{"formula": "MnMg2I6", "case": "isolated sheet", "xc": "vdW-DF-C09", "E_vac − E_CBM [eV]": 4.16}
{"formula": "AmRbO2F2 (11-20)", "sg": "R-3m, no. 166", "case": "4.2 Å slab", "xc": "r2SCAN meta-GGA", "E_vac − E_CBM [eV]": 3.23}
{"formula": "beta-PbO2", "sg": "P42/mnm", "case": "(100) surface, 10.0 Å film", "xc": "HSE06 hybrid DFT", "E_vac − E_CBM [eV]": 7.39}
{"formula": "K3F2Br (100)", "sg": "Immm, no. 71", "case": "6.4 Å slab", "xc": "DFT (PBEsol)", "E_vac − E_CBM [eV]": 1.41}
{"formula": "HgCuSI (010)", "sg": "Pna2_1, no. 33", "case": "4.2 Å slab", "xc": "HISS", "E_vac − E_CBM [eV]": 3.34}
{"formula": "ordered GaP0.6As0.4 (100)", "sg": "C2, no. 5", "case": "17.5 Å slab", "xc": "DFT (PBEsol)", "E_vac − E_CBM [eV]": 3.95}
{"formula": "AlIn2As2Sb (010)", "sg": "Cm, no. 8", "case": "10.8 Å slab", "xc": "HSE12", "E_vac − E_CBM [eV]": 3.79}
{"formula": "Zn3Be2SSe4 (100)", "sg": "I-4m2, no. 119", "case": "7.6 Å slab", "xc": "r2SCAN+rVV10", "E_vac − E_CBM [eV]": 3.13}
{"formula": "TlPO3 (001)", "sg": "P2_1/c, no. 14", "case": "6.0 Å slab", "xc": "HSE12s", "E_vac − E_CBM [eV]": 2.42}
{"formula": "CdBe2Se3 (010)", "sg": "Fdd2, no. 43", "case": "17.4 Å slab", "xc": "HSEsol", "E_vac − E_CBM [eV]": 3.02}
{"formula": "AgYS2", "case": "film with its surfaces parallel to the (001) planes, thickness ≈ 12 Å, indices referred to the ordered cell, Te substituted for the outermost S", "xc": "HISS", "E_vac − E_CBM [eV]": 3.62}
{"formula": "SnTeS4", "sg": "P2/m", "case": "sheet, 2 layers", "xc": "DFT-LDA", "E_vac − E_CBM [eV]": 5.40}
{"formula": "Al2GaN2P (11-20)", "sg": "P3m1, no. 156", "case": "8.3 Å slab", "xc": "DFT (PBEsol)", "E_vac − E_CBM [eV]": 4.26}
{"formula": "LaAgOSe", "sg": "P4/nmm", "case": "(100) surface, 8.2 Å film", "xc": "HISS", "E_vac − E_CBM [eV]": 2.25}
{"formula": "CdPb5S6 (10-10)", "sg": "P-3m1, no. 164", "case": "10.7 Å slab", "xc": "DFT (PBEsol)", "E_vac − E_CBM [eV]": 4.12}
{"formula": "ordered W0.4Mo0.6S0.4Se1.6", "case": "isolated sheet", "xc": "SCAN+rVV10", "E_vac − E_CBM [eV]": 3.81}
{"formula": "Cd2SSe", "sg": "Pmmn", "case": "(100) surface, 7.8 Å film", "xc": "DFT-LDA", "E_vac − E_CBM [eV]": 5.36}
{"formula": "AlGaInP3 (010)", "sg": "Cc, no. 9", "case": "11.9 Å slab", "xc": "DFT (PBEsol)", "E_vac − E_CBM [eV]": 4.14}
{"formula": "Zn2HgS2Te (100)", "sg": "Imm2, no. 44", "case": "6.0 Å slab", "xc": "DFT (PBEsol)", "E_vac − E_CBM [eV]": 3.92}
{"formula": "AuRbBr4 (001)", "sg": "P2_1/c, no. 14", "case": "8.7 Å slab", "xc": "DFT (PBEsol)", "E_vac − E_CBM [eV]": 5.13}
{"formula": "ZrS2Br2", "case": "Sb substituting for S (site 1 of 2) in a sheet, 25% Sb", "xc": "WC", "remark": "doubtful", "E_vac − E_CBM [eV]": 5.21}
{"formula": "AgAlSe2", "sg": "P3m1", "case": "(11-20) surface, 7.4 Å film", "xc": "r2SCAN meta-GGA", "E_vac − E_CBM [eV]": 3.48}
{"formula": "Pd2ZrO6 (11-20)", "sg": "P-31m, no. 162", "case": "5.1 Å slab", "xc": "r2SCAN+D3(BJ)", "E_vac − E_CBM [eV]": 6.33}
{"formula": "mixed-valence perovskite AuCsBr3 (100)", "case": "15.3 Å slab", "xc": "WC", "E_vac − E_CBM [eV]": 5.25}